We ran DFT-r2SCAN on an O atom (neighbours Ga at 1.89 Å (which has 5 O), Ga at 1.97 Å (5 O), Zn at 2.03 Å (4 O), In at 2.29 Å (5 O); 3.65 Å from the defect) at interstitial H (charge -1; as H on metal; nearest metals Ga at 1.8 Å, In at 1.9 Å, Ga at 2.2 Å, Ga at 3.2 Å and Ga at 3.3 Å) in amorphous In-Ga-Zn oxide (In:Ga:Zn = 1:4:1) (remark: such values missed their lab check; a learned potential made the glass; usually not the lowest form at this charge; includes a lasting rearrangement of the glass) and found that its oxygen-17 quadrupolar coupling C_Q is 2.74 MHz and its electric field gradient asymmetry parameter is 0.49. We ran PBEsol on rescaled r²SCAN geometries on a freestanding 1.3-nm-thick (0001)-oriented thin film of TaN (P-6m2) (thickness 9 atomic layers, two Ta-terminated surfaces, plus an ordered top-side O adlayer, areal density 6.7 at./nm², T = 300 K, I ∥ [11-20]) (remark: not checked against measurements; a slightly lower magnetic state may exist) and found that its ballistic Landauer conductance per unit width at μ − EF = -0.2 eV is 9.04 G₀/nm, its ballistic Landauer conductance per unit width at μ − EF = -0.1 eV is 8.69 G₀/nm, its ballistic Landauer conductance per unit width at μ − EF = +0.1 eV is 6.65 G₀/nm and its ballistic Landauer conductance per unit width at μ − EF = +0.2 eV is 5.53 G₀/nm. We ran DFT-r2SCAN on the Hf–Ge complex (HfSi–GeSi) in β-Si3N4 (P6_3/m) (spin state with total moment 1 μB for defect charge -1 and 0 μB for defect charge -2, metastable form of the defect at charge -2) (remark: one charge is never the lowest (negative U); such barriers missed their lab check, and real ones can be far lower) and found that its classical e⁻ capture barrier (CCD curve crossing, q_initial = -1) is 0.11 eV, its electron capture barrier from Marcus theory (initial charge state -1) is 0.12 eV and its Marcus hole-capture barrier, q = -2 is 1.85 eV. When the vacancy–C complex (VB–CAs) in cubic BAs (F-43m) (defect charge 0, point group C3v) is calculated with PBEsol at r²SCAN's lattice (remark: another spin is lower in r2SCAN), the mean C–B distance over 3 neighbors of the defect C atom in a 64-site cell with one k-point is 1.617 Å. We ran DFT-PBEsol on polar orthorhombic (Pca21) Hf0.5Zr0.5O2 with Sc on 12.5% of the cation sites and compensating vacancies on 3.12% of the O sites ((111) film at 0% biaxial strain, one quasi-random Hf14Zr14Sc4O62 cell, uniform polarization reversal with the polar and spacer layers swapping roles) (remark: not checked against measurements) and found that its polarization reversal barrier is 37.5 meV per formula unit, its end-point energy difference of the switching path (final minus initial) at fixed dopant arrangement is 28.5 meV per formula unit and its Psp (half the switching charge along c) is 41.2 μC/cm². We ran HSE06 on r²SCAN+rVV10 geometries on wurtzite-type GaN with lithium substituted on 16.7% and niobium on 16.7% of the cation sites (zero stress, single Ga32Li8Nb8N48 SQS, homogeneous polarization switching via the nonpolar h-BN-like phase) (remark: a structure has almost no gap, so the k-mesh may be too coarse) and found that its calculated energy gap (at the transition state) is 0.46 eV. When Pr-doped polar orthorhombic ZrO2 (Pca2₁) with Pr on 6.25% of cation sites and charge-compensating vacancies on 1.56% of O sites (stress-free, single Zr30Pr2O63 special quasirandom structure, collective polarization reversal through the Pbcm intermediate with oxygen crossing the cation planes) is calculated with r²SCAN+rVV10 (remark: this method missed its lab check; real films switch at far lower fields), the intrinsic coercive field for forward switching, from the steepest slope of the energy path is 14.4 MV/cm and the intrinsic coercive field for backward switching, from the steepest slope of the energy path is 13.7 MV/cm. We ran RPBE on W at the coincidence interface of Ir(111) with N-terminated TiN(111) (one solute atom per 1.02 nm², matched at 16:13 surface cells, rotated by 13.9°, TiN strained by 0.8% and 0.8%) (remark: the same calculation in r2SCAN missed its lab check; an idealized interface, with no sites tried inside the TiN) and found that its Δ(2γ_int) per solute atom in the Rice-Wang model, solute on the Ir fracture surface (negative = embrittling) is -0.24 eV. When gaseous TeCl(NHMe) (name: chloro(methylamido)tellurium) is calculated with binary-encounter-Bethe (BEB) theory on G0W0 levels//ωB97X-D3(BJ) (remark: this method missed its lab check), the maximum total ionisation cross section by electron impact is 14.6 Å². We ran TASK on r²SCAN geometries on the P63mc phase of ZnO incorporating 2.6×10²¹ V atoms per cm³ in place of 6.25% of its Zn atoms (neutral dopants in a periodic supercell, undoped r2SCAN lattice parameters, without SOC) (remark: not checked against measurements; dopant states pin the Fermi level, so the carrier count is an estimate) and found that its magnetic moment per dopant atom is 2.27 Bohr magnetons, its local magnetic moment of V is 2.10 Bohr magnetons and its local magnetic moment on the neighbors of V is -0.12 Bohr magnetons. We ran r²SCAN + one-dimensional multiphonon theory with HSE06 coupling on the Li–C complex (Li(i)–C(O)) in α-quartz SiO2 (spin state with total moment 2 μB for defect charge +1 and 1 μB for defect charge 0, metastable form of the defect at charge 0) (remark: the pair isn't bound at some charges; other routes probably dominate; such values missed their lab check badly, and real capture can be far faster) and found that its σn(T = 300 K) for direct multiphonon capture of an electron at a defect of charge +1 is 1e-23 cm². When a freestanding (100)-oriented film of SnO2 in the α-PbO2 structure (Pbcn, 2 cation layers thick) (indexed with a = 4.7 Å, b = 5.7 Å, c = 5.2 Å, no adsorbates) is calculated with one-shot HSE06 on r²SCAN+rVV10 orbitals and geometries (remark: not checked against measurements), the surface energy γ (mean of both faces) is 1.71 J/m², the energy relative to bulk rutile (P42/mnm) is 1656.3 meV per cation and the excess energy of the underlying bulk polymorph over bulk rutile (P42/mnm) is 59.5 meV per cation. When K on Zr's site in PbZrO3 (Pbam) is calculated with DFT-r2SCAN, the number of singly occupied orbitals in the +3 charge state is 0.0, the number of singly occupied orbitals in the +1 charge state is 0.0 and the number of singly occupied orbitals in the -3 charge state is 0.0. We ran DFT-r2SCAN on a Ga atom (bonded to 5 O at 1.88 to 2.30 Å) in amorphous In-Ga oxide (In:Ga = 1:5) (defect-free, quenched sample 4) (remark: such values missed their lab check; a learned potential made the glass) and found that its ⁷¹Ga NMR quadrupolar coupling parameter C_Q is -22.4 MHz and its electric field gradient asymmetry parameter is 0.26. We ran PBEsol + non-self-consistent spin-orbit coupling on rescaled r²SCAN geometries on a freestanding 0.77-nm-thick (010)-oriented thin film of RhSi (Pnma) (5-layer slab at 300 K, current in the [001] direction) (remark: not checked against measurements; functionals differ widely on its moments) and found that its ballistic conductance per unit width is 2.78 G₀/nm, its ballistic conductance per unit cross-sectional area is 0.280 ×10¹⁵ S/m², its ratio of ballistic conductance per cross-sectional area to that of the bulk is 1.19 and its fraction of bulk conductivity at the same constant scattering time is 0.723. We ran DFT-r2SCAN on a free-standing 1.7 nm thick (100) film of AuAl2 (Fm-3m) (11 atomic layers, both faces Al-terminated, 300 K, current along [001]) (remark: not checked against measurements) and found that its ballistic conductance per unit width is 16.5 G₀/nm, its ballistic conductance per unit cross-sectional area is 0.751 ×10¹⁵ S/m², its ratio of ballistic conductance per cross-sectional area to that of the bulk is 1.02 and its fraction of bulk conductivity at the same constant scattering time is 0.812. When an O atom (bonded to 1 Ga and 2 Zn; to 1 In, 1 Ga and 2 Zn without the defect; 3.01 Å from the defect) at interstitial H (charge +1; as a hydroxyl; nearest metals Ga at 2.3 Å, Ga at 2.5 Å, Ga at 2.5 Å, Ga at 2.9 Å and Zn at 3.0 Å) in amorphous In-Ga-Zn oxide (In:Ga:Zn = 2:3:1) is calculated with DFT-r2SCAN (remark: not checked against measurements; a learned potential made the glass; includes a lasting rearrangement of the glass; without the cell's charged background, about 0.2 eV higher per unit of positive charge; with the core hole its sign may differ), the ΔEB(O 1s, initial state) with respect to the pristine-film O average is 0.27 eV and the O 1s binding energy shift in the initial-state approximation, relative to the same atom without the defect is -0.43 eV. We ran DFT-HSE06 on a Si dangling bond (backed by two Si and one Ge, a model of the Pb1 centre) with added Cl near the interface of SiO2 on strained Si0.75Ge0.25(001), lattice-matched in-plane to Si (1.0 Å from interface 1 on the Si0.75Ge0.25 side) (remark: one site in one model; its depth differs with its charge) and found that its net spin moment of the cell at charge 0 is 0.00 Bohr magnetons, its Cl–Si bond length, the shortest bond of the Cl atom, in charge state 0 is 2.079 Å and its partial charge of the chlorine atom from intrinsic atomic orbitals, charge state 0 is -0.24 e. We ran DFT-r2SCAN on SiC (F-43m) (stretched equally in all directions within (100), thickness unconstrained) and found that its strain along the plane normal under 12% biaxial strain is -8.6 %, its strain along the plane normal under 14% biaxial strain is -10.0 %, its strain along the plane normal under 16% biaxial strain is -11.3 %, its strain along the plane normal under 18% biaxial strain is -12.6 %, its strain along the plane normal under 20% biaxial strain is -14.2 % and its strain along the plane normal under 22% biaxial strain is -16.2 %. When the vacancy–Zn complex (VO–ZnAl) in α-Al2O3 (R-3c) (charge +2, spin 1/2, about C1 symmetry, nucleus: Zn with 5 O at 1.90 to 2.01 Å, part of the defect, 2.0 Å from the atom with the most spin) is calculated with DD-PBE0 on HSE06 geometries (remark: the isotropic part lacks core polarization), the ⁶⁷Zn isotropic hyperfine interaction A_iso is -125 MHz and the b(⁶⁷Zn) (hyperfine convention A∥ = a + 2b) is -19.8 MHz. When an O atom (in C4H10AlO; bonded to C and Al; accepting an H bond from O) of the adsorbed product of the step O-H* + AlMe2(OiPr) → O-AlMe(OiPr)* + CH4 on hydroxylated anatase TiO2 (001) facet with 4.7 singly coordinated OH groups per nm² (surface concentration Γ = 0.78 nm⁻²) is calculated with HSE06 ΔSCF on r²SCAN+rVV10 geometries (remark: its lab check passed, but had no case like this; the real surface's full reconstruction is left out; the product may have lower forms), the O 1s binding energy (referenced to the vacuum level of the adsorbate-free surface, calibrated to one measured line) is 536.89 eV and the ΔEB(O 1s) relative to the substrate line is 1.13 eV. We ran B3LYP-D4/C-PCM with no outer waters on aqueous [Ce(C2F3O2)(H2O)8]²⁺ (tricapped trigonal prismatic, doublet, ligand bound by 1 carboxyl O; ligand, in any protonation state: trifluoroacetate) and found that its O-H bond distance (most positive H) is 0.971 Å, its zero-point energy is 574.6 kJ/mol and its CN of Ce is 9. When the reactant complex of the gas-phase protolysis NbH3Cp2 + HCOOH → NbH2(HCOO)Cp2 + H2 (in the singlet electronic state) is calculated with ωB97X-D3(BJ), the Nb-H internuclear distance for the bond broken in going from reactants to products is 1.74 Å, the Nb-H Mayer bond order (bond broken by the reaction) is 0.81, the H-O internuclear distance for the bond broken in going from reactants to products is 1.00 Å, the H-O Mayer bond order (bond broken by the reaction) is 0.86, the r(Nb–O) for the bond made in the reaction is 3.95 Å and the Mayer bond order of the Nb–O bond formed in the reaction is 0.00. When the reaction Hf-O + HCl → Hf-Cl + H-O of one molecule with one Hf-O bond in amorphous Hf2Si2O5N2 (at one 2.33 Å bond picked as typical, with the attacked Hf bonded to 5 O and 3 N, and the leaving O to 1 Si and 2 Hf at angles of 92° and 100° to the bond) is calculated with PBE0-D3(BJ) on r²SCAN+rVV10 geometries (remark: a learned potential made the glass), the calculated zone-centre energy gap of the cell prior to the molecule's arrival is 5.32 eV.